Formula  Space group  Method  Shear modulus [GPa]  Young's modulus [GPa]  lab value
HgPt$_{4}$Te$_{3}$  P6$_{3}$/mmc, #194  r2SCAN  13  34  -
CuVMoS$_{4}$  P2$_{1}$/c, #14  r2SCAN  52  131  -
Rb$_{2}$Ba$_{3}$RhTa$_{3}$O$_{13}$  Cmcm, #63  r2SCAN+rVV10  65  166  -
Rb$_{7}$LiHf$_{22}$Te$_{48}$  P1, #1  r2SCAN+rVV10  17  41  -
MgVRuIr  F-43m  r2SCAN  119  304  -
CsNa$_{3}$LiCa$_{2}$Lu$_{9}$O$_{18}$  Cm, #8  r2SCAN  30  79  -
CoTe$_{3}$  P$\bar{3}$1m, #162  r2SCAN+rVV10  28  72  -
BiVO$_{3}$  R3c, #161  r2SCAN  60  155  -
InRh(BO$_{3}$)$_{2}$  R$\bar{3}$, #148  r2SCAN  90  234  -
KAsTe  R$\bar{3}$m, #166  r2SCAN  7  18  -
MgV2O4  I41/amd  r2SCAN  67  178  -
Cs$_{2}$Zr$_{27}$Bi$_{18}$N$_{18}$  P3m1, #156  r2SCAN  18  47  -
Mn$_{5}$RhIr$_{4}$Pd  P4/nmm, #129  r2SCAN  125  312  -
MgCrTi$_{2}$N$_{4}$  I$\bar{4}$m2, #119  r2SCAN  196  467  -
ThSiS4  I-42d  r2SCAN  27  70  -
CuGa$_{3}$O$_{5}$  P2$_{1}$/m, #11  r2SCAN+U+rVV10  69  183  -
half-Heusler lithium zinc phosphide  -  r2SCAN+rVV10  58  138  -
HgZn$_{5}$O$_{6}$  P31m, #157  r2SCAN+rVV10  31  87  -
palladium(II) selenide  P4$_{2}$/m, #84  r2SCAN+rVV10  24  66  -
LaRuIrSi$_{2}$  I$\bar{4}$m2, #119  PBEsol  96  238  -
Nb2In4Al  P4/mbm  r2SCAN  68  168  -
InGaI4  Pnna  r2SCAN+rVV10  7  17  -
CsTi$_{3}$Sn$_{2}$Sb$_{3}$  P6/mmm, #191  r2SCAN+rVV10  24  60  -
tungsten carbide  Pm$\bar{3}$m, #221  r2SCAN  137  357  WC (P-6m2): shear modulus = 265 GPa, Young's modulus = 700 GPa (approximate)
MgTi2ON2  I4/mmm  r2SCAN  179  430  -
YAsTe  Pnma, #62  r2SCAN+rVV10  48  118  -
La$_{2}$Hf$_{3}$NTe$_{2}$  I4/mmm, #139  r2SCAN  41  105  -
BaSrGaSbO$_{6}$  F$\bar{4}$3m, #216  r2SCAN+rVV10  103  257  -
CaIr$_{2}$Ge$_{2}$  I4/mmm, #139  r2SCAN  75  189  -
HfIrGe  Pnma  r2SCAN  96  250  -
NiB  I41/amd  r2SCAN  114  302  -
Ru$_{4}$Zn$_{2}$Si$_{3}$  I4/mmm, #139  r2SCAN  97  252  -